## bare monoclinic-phase ZrO2 (-111) substrate, surface Zr atom (bonded to 6 O, and to S of the adsorbate; 1.1 Å below the adsorbate-free surface's top heavy atom) beside intact adsorbed BuSH, adsorbate coverage of 0.75 per nm²
PBEsol ΔSCF on r²SCAN+rVV10 geometries results
remark: its lab check passed, but had no case like this; its calibration, in a metal, may not carry over; at best metastable, as a reacted form is lower; less sure for a transition metal in a compound
BE(Zr 3d5/2) relative to E_vac of the surface prior to adsorption (single-line experimental calibration): 186.48 eV